Computed values

With PBEsol, we obtain for NiAl (CsCl prototype), Σ5 (310)[001] symmetric tilt GB, Zr on Al site (Γ = 1/0.78 atoms/nm²) (remark: not checked against measurements) an energy change on moving the solute from a substitutional site in bulk NiAl to the most stable segregation site of -0.89 eV.